DFT results

According to GGA-PBEsol, intermetallic ZrSn$_{6}$ in Fm-3m, cubic has a lowest optical phonon at the zone centre (negative if imaginary) of 28.36 cm⁻¹.
According to PET-OMat-S (machine-learned potential), intermetallic SrLaAuGa in F-43m, cubic (on the lattice of CaLaAuGa) has a lowest optical phonon at the zone centre (negative if imaginary) of 68.40 cm⁻¹.
At the r²SCAN level, intermetallic TiCo$_{2}$In in Fm-3m, cubic (remark: doubtful) shows a lowest optical phonon at the zone centre (negative if imaginary) of 200.8 cm⁻¹.
At the GGA-PBEsol level, intermetallic WPt$_{2}$In in P4/mmm, tetragonal shows a lowest optical phonon at the zone centre (negative if imaginary) of 71.09 cm⁻¹.
According to r²SCAN, AgPN$_{2}$ in I-42d, tetragonal (at 12 GPa) has a lowest optical phonon at the zone centre (negative if imaginary) of 105.1 cm⁻¹, a mean electronic relative permittivity of 5.490, a long-wavelength refractive index (mean over directions) of 2.343 and a birefringence (extraordinary less ordinary index) of -0.062.
According to GGA-PBEsol, TiMnCoSn in F-43m has a lowest optical phonon at the zone centre (negative if imaginary) of 226.3 cm⁻¹.
At the HSE level, intermetallic Cd$_{3}$Ag in Cmmm, orthorhombic shows a lowest optical phonon at the zone centre (negative if imaginary) of 45.43 cm⁻¹.
At the PET-MAD-S 1.6+D3(BJ) (machine-learned potential) level, the calcium tungsten oxide Ca$_{3}$W$_{2}$O$_{9}$ in R-3m, rhombohedral shows a lowest optical phonon at the zone centre (negative if imaginary) of -148.1 cm⁻¹.